Simulation summary

When InSb (F-43m) with Mg on 1.56% of the In sites (2.3×10²⁰ cm⁻³) (periodic array of neutral dopants, at the undoped r2SCAN+rVV10 lattice, no spin-orbit coupling) is calculated with r2SCAN (remark: not checked against measurements), the free-hole count per dopant is 1.

We ran r2SCAN on InSb (F-43m) with Ca on 3.12% of the In sites (4.5×10²⁰ cm⁻³) (periodic array of neutral dopants, at the undoped r2SCAN+rVV10 lattice, no spin-orbit coupling) (remark: not checked against measurements) and found that its free-hole count per dopant is 1.

When BAs:C (F-43m, [C] = 2.3×10²¹ cm⁻³, 6.25% of the As sublattice) (neutral dopants arranged periodically, fixed undoped r2SCAN cell, without spin-orbit interaction) is calculated with LAK on r2SCAN geometries (remark: not checked against measurements), the free-hole count per dopant is 1.

When γ-InSe (R3m) with 6.25 at.% of the In sublattice occupied by Zn (1.1×10^21 cm^-3) (bulk layered crystal, periodic neutral dopants, site beside 3 Se and 1 In (lower half of its layer, along z), undoped r2SCAN+rVV10 lattice, site symmetry 3m, no SOC) is calculated with r2SCAN on r2SCAN+rVV10 geometries (remark: not checked against measurements; another form is close in energy, and other methods may prefer it), the free-hole count per dopant is 1.

When the P-4m2 phase of Si3Ge with indium substituted for 0.521% of its silicon atoms (1.9×10²⁰ dopants per cm³) (chemically ordered alloy, neutral supercell dopants, site coordinated by 2 Si + 2 Ge, host r2SCAN lattice constants, mm2 site symmetry, SOC neglected) is calculated with r2SCAN (remark: not checked against measurements; another form is close in energy, and other methods may prefer it), the free-hole count per dopant is 1.

We ran r2SCAN on cubic BN (F-43m) containing 5.3×10²¹ cm⁻³ substitutional Mg on B sites (6.25% site fraction) (neutral dopants arranged periodically, fixed undoped r2SCAN cell, without spin-orbit interaction) (remark: not checked against measurements) and found that its free-hole count per dopant is 1.